First-principles data

Task: estimate the PBEsol+D3 result for Ga5InAs6 [R3, rhombohedral] (remark: doubtful: the gap is so narrow that the bands may be inverted).
Answer: me* 0.02 mₑ

Q: What does PBEsol give for TiZrGe2 [Pmma, orthorhombic]?
A: The electronic density of states near the Fermi level (within about 0.4 eV) is 0.557 states/eV per atom and the highest Γ-point phonon frequency of the simulation cell is 282.3 1/cm.

Task: estimate the PBE result for CuAu-ordered Ga2PAs ((001) biaxial strain, ε = +0.5%) (remark: doubtful).
Answer: static dielectric constant 15

Q: What does PBEsol give for CaFCl [P4/nmm, tetragonal] (fixed SrFCl cell) (remark: without LO-TO splitting)?
A: The top zone-centre optical mode is 297 1/cm.

Q: What does PW91 give for CoCdMgO3 [P3m1, trigonal]?
A: The electronic density of states near the Fermi level (within about 0.4 eV) is 0.365 states/eV per atom, the near-EF spin polarization is -86.73 % and the maximum site-projected spin moment is 2.604 μ_B.

In experiments on Mg3P2 (Ia-3), the band gap is 1.6 eV (approximate value).
Q: What does HSE06@PBE give for trimagnesium diphosphide (Mg3P2) [Pn-3m, cubic]?
A: The calculated lowest direct bandgap is 1.917 eV.

Task: estimate the B3LYP result for Bi2AuAgBa2 [P-6m2, hexagonal] (-1% uniaxial strain parallel to [0001]).
Answer: calculated band gap 0.0 eV

Task: estimate the PBE result for rock-salt LaAs [Fm-3m] (+4.5% biaxial strain in the (001) plane, other dimensions held).
Answer: strain energy 54.11 meV atom⁻¹ and mean in-plane stress σ∥ (positive = tensile) 5.805 GPa

Q: What does PBEsol give for a 2D slab of hafnium(IV) sulfide (HfS2) (+1.5% in-plane biaxial strain)?
A: The E_vac − E_CBM is 5.1 eV.

Q: What does r²SCAN+D3(BJ) give for SnHfTe3S [Pm, monoclinic]?
A: The smallest first-neighbour distance of tin is 2.811 Å and the longest center-to-vertex distance in the Sn coordination polyhedron is 3.326 Å.

Q: What does PBEsol give for Pt4Ge3Si3 [Pm] (+4.5% shear strain between [100] and [001])?
A: The calculated band gap is 0.0 eV.

Task: estimate the AM05 result for ScBiAu2O4 [P-3m1, trigonal] ((0001) biaxial strain, ε = +1.5%).
Answer: calculated band gap 1.1 eV